Sc2PBi (R3m) by HSE06 hybrid DFT -> DOS near E$_F$ (about ±0.4 eV) 0.539 states/eV per atom
Cu$_2$ZnSnSSe$_3$ (#1), lead dopant on a tin site, 1 in 4 by HSE12 (remark: doubtful) -> calculated maximum gap around the Fermi energy 0.689 eV; vs measured: Cu2ZnSn(S0.25Se0.75)4 (alloy, kesterite, I-4): optical gap 1.1 eV (film, solar cell absorber, S/(S+Se) ratio by EDS, external quantum efficiency)
MgLa$_3$Y$_2$ (#123) by HSE06 hybrid DFT -> DOS near E$_F$ (about ±0.2 eV) 1.062 states/eV per atom
CaTl$_2$Br$_4$ (#2), neutral thallium vacancy defect, 35-atom cell, from the pure elements by HSE06 hybrid DFT (remark: doubtful: it includes the strain energy of another functional's geometry) -> defect formation enthalpy ΔH$_f$ 2.70 eV
ordered In$_{0.6}$Ga$_{0.4}$As$_{0.8}$Sb$_{0.2}$ (11$\bar{2}$0) (#160), 8.5 Å film by GGA-PBEsol -> ionization potential (IP) 4.88 eV
Pt$_5$Pd$_7$ (#8) by r2SCAN meta-GGA -> DOS near E$_F$ (about ±0.4 eV) 1.563 states/eV per atom
Pt$_2$Pd$_3$Cu (#123) by vdW-DF3-opt2 -> DOS near E$_F$ (about ±0.2 eV) 1.577 states/eV per atom
CsPb$_2$F$_5$ (#139), neutral lead vacancy defect, 32-atom cell, from the pure elements by HSE06 hybrid DFT -> defect formation enthalpy ΔH$_f$ 3.88 eV